DFT results

monoclinic InHS (C2/m) / r2SCAN+rVV10 / electron band mass: 0.35 m₀
orthorhombic GaRhS3 (Pnma) / hybrid DFT (HSE06) / computed bandgap energy: 2.68 eV
TiO(SO4)·H2O (P212121) / r2SCAN shifted to the HSE06 gap / refractive index for 589 nm light polarised parallel to the a-axis: 1.98 / real part of the refractive index for E ∥ b at 589 nm: 1.75 / refractive index nc at 589 nm: 1.86
rhombohedral Sc6SeO12 (R-3) / DFT (r2SCAN) / shear modulus μ: 86.8 GPa / E-modulus: 225 GPa / Poisson coefficient: 0.30 / ρ_calc: 4.32 g/cm3 / bulk modulus of elasticity: 184 GPa / universal anisotropy index (5G_V/GR + KV/KR − 6): 0.42
Na2YbMoO4(PO4) (Ibca) / DFT (r2SCAN) / net magnetic moment μ: 0.08 μ_B/atom
monoclinic LiBiAs2O7 (C2) / DFT (r2SCAN) / electron effective mass along an axis tilted 9 degrees from [10−1]: 0.57 m₀ / electron effective mass me* along the b direction: 1.3 m₀ / electron m* at 23° relative to the a–b plane normal: 1.7 m₀
orthorhombic Pb3Ho2Sn3S12 (Pmc21) / DFT (r2SCAN) / splitting of the top two valence bands: 0.00 eV
rhombohedral Li2PbNpO6 (R3) / DFT (r2SCAN) / electron effective mass in the ab plane: 1.8 m₀ / electron effective mass along c: 0.92 m₀